Computed values

RPBE + harmonic transition-state theory on rescaled rev-vdW-DF2 geometries and vibrations predicts that the outward B diffusion step at the TiSi(210) surface terminated by Si and Ti (axes b < c < a, 1.0 B atoms/nm², from its most stable site 2.15 to 4.3 Å deep to that up to 2.15 Å deep) (remark: not checked against measurements) has a lg(k/s⁻¹) at 200 °C of -6.2, a lg(k/s⁻¹) at 300 °C of -2.8 and a lg(k/s⁻¹) at 400 °C of -0.5.
transition-state theory on r²SCAN+rVV10 predicts that the reaction Ca-O + NH3 → Ca-NH2 + H-O of one molecule with one Ca-O bond in CaMgSi₂O₆ in non-crystalline form (at one 2.38 Å bond chosen for a low-lying TS, where the attacked Ca has 5 O neighbors and the leaving O has 1 Si and 3 Ca, at 112°, 118° and 136° to the bond) (remark: not checked against measurements; a learned potential made the glass; other bonds change too; the search is unsure in glasses with a metal; no tunnelling or back reaction) has a log10(k/s⁻¹) at 400 °C, with the molecule already next to the bond of 7.5, a log10 of the reaction rate per bond in s⁻¹ at 400 °C, in equilibrium with the gas at 1 bar of -1.5, a log10(k/s⁻¹) at 900 °C, with the molecule already next to the bond of 10.1 and a log10 of the reaction rate per bond in s⁻¹ at 900 °C, in equilibrium with the gas at 1 bar of 1.4.
transition-state theory on r²SCAN+rVV10 gives the reaction Si-O + CH3OH → Si-OCH3 + H-O of one molecule with one Si-O bond in borophosphosilicate glass (Si₂₈B₆P₄O₇₅, B:P:Si = 3:2:14) (a single typical 1.6 Å bond between the attacked Si (bound to 4 O) and the leaving O (bound to 2 Si, bond angle 138°)) (remark: not checked against measurements; the glass is a bond-switching model; may be several orders of magnitude too high; a higher saddle may lie on the way; no tunnelling or back reaction) a log10(k/s⁻¹) at 25 °C, with the molecule already next to the bond of -12.2 and a log10 of the reaction rate per bond in s⁻¹ at 25 °C, in equilibrium with the gas at 1 bar of -24.8.
transition-state theory on r²SCAN+rVV10 predicts that the reaction Ga-O + H2 → Ga-H + H-O of one molecule with one Ga-O bond in Ga₂O₃ in non-crystalline form (a single typical 1.84 Å bond between the attacked Ga (bound to 5 O) and the leaving O (bound to 3 Ga, angles to the bond 99° and 129°)) (remark: not checked against measurements; a learned potential made the glass; other bonds change too; the search is unsure in glasses with a metal; reducing the cations instead may be far more favourable; the attacked bond doesn't fully break; no tunnelling or back reaction) has a log10(k/s⁻¹) at 400 °C, with the molecule already next to the bond of -3.7, a log10 of the reaction rate per bond in s⁻¹ at 400 °C, in equilibrium with the gas at 1 bar of -9.7, a log10(k/s⁻¹) at 900 °C, with the molecule already next to the bond of 2.8 and a log10 of the reaction rate per bond in s⁻¹ at 900 °C, in equilibrium with the gas at 1 bar of -2.8.
transition-state theory on r²SCAN+rVV10 gives the reaction Y-O + NH3 → Y-NH2 + H-O of one molecule with one Y-O bond in Y₂O₃ in non-crystalline form (a 2.33-Å bond chosen so that the product is low in energy, with 7 O on the attacked Y and 4 Y on the leaving O at 103°, 132° and 139° to the bond) (remark: not checked against measurements; a learned potential made the glass; other bonds change too; may be several orders of magnitude too high; the search is unsure in glasses with a metal; no tunnelling or back reaction) a log10(k/s⁻¹) at 25 °C, with the molecule already next to the bond of 10.2.
transition-state theory on r²SCAN+rVV10 predicts that the reaction Si-O + H2 → Si-H + H-O of one molecule with one Si-O bond in MgSiO₃ in non-crystalline form (at one typical 1.63 Å bond of the attacked SiO4 unit, leaving O shared by 1 Si and 2 Mg, its other bonds at 117° and 125° to this one) (remark: not checked against measurements; a learned potential made the glass; other bonds change too; may be several orders of magnitude too high; the search is unsure in glasses with a metal; the highest of 3 saddles; includes the molecule's move from another atom, where it may react more easily; rough, as the saddle's unstable mode wasn't resolved; a higher saddle may lie on the way; no tunnelling or back reaction) has a log10(k/s⁻¹) at 25 °C, with the molecule already next to the bond of -22.3.
transition-state theory on r²SCAN+rVV10 gives the reaction Si-O + CH3OH → Si-OCH3 + H-O of one molecule with one Si-O bond in Si₂N₂O in non-crystalline form (single typical site: bond length 1.64 Å, Si under attack with 1 O and 3 N neighbors, departing O with 2 Si neighbors and a bond angle of 128°) (remark: not checked against measurements; a learned potential made the glass; other bonds change too; may be several orders of magnitude too high; includes the molecule's move from another atom, where it may react more easily; the attacked bond doesn't fully break; no tunnelling or back reaction) a log10(k/s⁻¹) at 25 °C, with the molecule already next to the bond of -34.0.
transition-state theory on r²SCAN+rVV10 gives the reaction Ga-O + NH3 → Ga-NH2 + H-O of one molecule with one Ga-O bond in InGaZnO₄ in non-crystalline form (at one typical 1.84 Å bond of the attacked GaO4 unit, leaving O shared by 2 Ga and 1 Zn, its other bonds at 118° and 122° to this one) (remark: not checked against measurements; a learned potential made the glass; other bonds change too; the search is unsure in glasses with a metal; includes the molecule's move from another atom, where it may react more easily; rough, as the saddle's unstable mode wasn't resolved; the attacked bond doesn't fully break; no tunnelling or back reaction) a log10(k/s⁻¹) at 400 °C, with the molecule already next to the bond of 0.4 and a log10(k/s⁻¹) at 900 °C, with the molecule already next to the bond of 6.0.
transition-state theory on r²SCAN+rVV10 gives the reaction Si-H + HBr → Si-Br + H2 of one molecule with one Si-H bond in Si₄₆N₃₂C₂₆H₂₈ model of a-SiCN:H at 21 at% H (evaluated at one typical 1.5 Å bond, with the attacked Si centre forming one Si–H bond (1.50 Å) and three Si–C bonds (1.82, 1.84, 1.88 Å), and the displaced H linked to 1 Si) (remark: not checked against measurements; the glass is a bond-switching model; other bonds change too; this glass's gap and easiest reactions may be those of defects; may be several orders of magnitude too high; no tunnelling or back reaction) a log10(k/s⁻¹) at 25 °C, with the molecule already next to the bond of 7.0 and a log10 of the reaction rate per bond in s⁻¹ at 25 °C, in equilibrium with the gas at 1 bar of -19.2.
RPBE + harmonic transition-state theory on rescaled rev-vdW-DF2 geometries and vibrations gives out-diffusion of H at the ferromagnetically ordered Ni(100) surface (H coverage 1.8 nm⁻², lowest-energy subsurface site (depth ≤ 2.15 Å) → lowest-energy adsorption site, no tunneling correction) (remark: the same calculation in rev-vdW-DF2 missed its lab check) a lg(k/s⁻¹) at 200 °C of 9.1, a lg(k/s⁻¹) at 300 °C of 9.8 and a lg(k/s⁻¹) at 400 °C of 10.3.
RPBE + harmonic transition-state theory on rescaled rev-vdW-DF2 geometries and vibrations gives F diffusion into the Si-terminated PtSi(011) surface (axes b < a < c, 1.3 F atoms/nm², from its most stable site up to 2.37 Å deep to that 2.37 to 4.73 Å deep) (remark: not checked against measurements) a lg(k/s⁻¹) at 200 °C of -7.1, a lg(k/s⁻¹) at 300 °C of -3.6 and a lg(k/s⁻¹) at 400 °C of -1.2.
transition-state theory on r²SCAN+rVV10 predicts that the reaction Si-O + CH3OH → Si-OCH3 + H-O of one molecule with one Si-O bond in Zn₂SiO₄ in non-crystalline form (at one typical 1.65 Å bond of the attacked SiO4 unit, leaving O shared by 1 Si and 2 Zn, its other bonds at 90° and 161° to this one) (remark: not checked against measurements; a learned potential made the glass; other bonds change too; may be several orders of magnitude too high; the search is unsure in glasses with a metal; includes the molecule's move from another atom, where it may react more easily; the attacked bond doesn't fully break; no tunnelling or back reaction) has a log10(k/s⁻¹) at 25 °C, with the molecule already next to the bond of -1.3.
rev-vdW-DF2 + harmonic transition-state theory predicts that inward hopping of H atoms at the Ti₅Si₃(0001) surface with Si/Ti termination (2.1 H atoms per nm², from the lowest-energy adsorption site to the lowest-energy subsurface site at depth ≤ 2.15 Å, without tunneling) (remark: not checked against measurements) has a lg(k/s⁻¹) at 200 °C of 5.1, a lg(k/s⁻¹) at 300 °C of 6.5 and a lg(k/s⁻¹) at 400 °C of 7.6.
rev-vdW-DF2 + harmonic transition-state theory gives H diffusion into the Si-terminated ZrSi₂(021) surface (axes c < a < b, the most weakly bound atom of an adsorbed layer of 9.8 H atoms/nm² (6 per cell), with the others left on the surface, from its most stable site up to 2.58 Å deep to that 2.58 to 5.16 Å deep, no tunneling) (remark: not checked against measurements) a lg(k/s⁻¹) at 200 °C of 9.4, a lg(k/s⁻¹) at 300 °C of 10.1 and a lg(k/s⁻¹) at 400 °C of 10.5.
transition-state theory on r²SCAN+rVV10 gives the reaction Al-O + H2 → Al-H + H-O of one molecule with one Al-O bond in HfAl₂O₅ in non-crystalline form (single reaction site picked for a low TS: breaking bond 1.66 Å, first shell of attacked Al 4 O, first shell of leaving O 2 Al, angle at leaving atom 139°) (remark: not checked against measurements; a learned potential made the glass; other bonds change too; may be several orders of magnitude too high; the search is unsure in glasses with a metal; the attacked bond doesn't fully break; no tunnelling or back reaction) a log10(k/s⁻¹) at 25 °C, with the molecule already next to the bond of -1.5 and a log10 of the reaction rate per bond in s⁻¹ at 25 °C, in equilibrium with the gas at 1 bar of -18.4.
transition-state theory on r²SCAN+rVV10 predicts that the reaction Si-O + HCl → Si-Cl + H-O of one molecule with one Si-O bond in Al₂SiO₅ in non-crystalline form (a single typical 1.61 Å bond between the attacked Si (bound to 4 O) and the leaving O (bound to 2 Si, bond angle 144°)) (remark: not checked against measurements; a learned potential made the glass; other bonds change too; the search is unsure in glasses with a metal; includes the molecule's move from another atom, where it may react more easily; rough, as the saddle's unstable mode wasn't resolved; no tunnelling or back reaction) has a log10(k/s⁻¹) at 400 °C, with the molecule already next to the bond of -8.5 and a log10(k/s⁻¹) at 900 °C, with the molecule already next to the bond of 0.6.
rev-vdW-DF2 + harmonic transition-state theory gives F diffusion toward the bulk at the W(110) surface (θ_F = 10.5 nm⁻² (6 atoms/cell), least-bound adatom, IS: lowest on-surface minimum, FS: lowest subsurface minimum at depth ≤ 2.15 Å, rest of the adlayer still adsorbed) (remark: not checked against measurements; the saddle leads to a state with another adatom moved) a lg(k/s⁻¹) at 200 °C of -43.0, a lg(k/s⁻¹) at 300 °C of -33.3 and a lg(k/s⁻¹) at 400 °C of -26.5.
BEEF-vdW + harmonic transition-state theory on rescaled rev-vdW-DF2 geometries and vibrations gives boron ingress at the stepped (211) face of rhodium (1.4 B atoms per nm², from the lowest-energy adsorption site to the lowest-energy subsurface site at depth ≤ 2.15 Å) (remark: not checked against measurements) a lg(k/s⁻¹) at 200 °C of 3.3, a lg(k/s⁻¹) at 300 °C of 5.0 and a lg(k/s⁻¹) at 400 °C of 6.2.
r²SCAN+rVV10 + harmonic transition-state theory on rescaled rev-vdW-DF2 geometries and vibrations predicts that inward hopping of F atoms at the NiSi(010) surface with Ni/Si termination (b<a<c axes, the most weakly bound of 3 adsorbed F atoms per cell (5.2 atoms/nm²), the others staying on the surface, from the minimum-energy site at the surface to the minimum-energy site in the 0–2.15 Å depth range) (remark: not checked against measurements; rough, as the saddle is mainly a motion of other atoms; the saddle leads to a state with a displaced host atom) has a lg(k/s⁻¹) at 200 °C of -31.5, a lg(k/s⁻¹) at 300 °C of -23.8 and a lg(k/s⁻¹) at 400 °C of -18.4.